Calculations on an O atom (neighbours Ga at 1.88 Å (which has 4 O), Zn at 1.92 Å (3 O), In at 2.06 Å (4 O); 2.83 Å from the defect) at an O vacancy (charge +2; the missing O was bonded to 2 In and 1 Zn; nearest metals In at 2.2 Å, In at 2.3 Å, Zn at 2.5 Å, Zn at 2.9 Å and Ga at 3.5 Å) in amorphous In-Ga-Zn oxide (In:Ga:Zn = 2:1:2) with LAK with a full core hole on r²SCAN geometries (remark: such values missed their lab check; a learned potential made the glass) yield a shift of the onset of the O K-edge absorption (relative to the same atom without the defect) of 0.02 eV and a shift of the centroid of the O K-edge absorption (relative to the same atom without the defect) of -0.08 eV.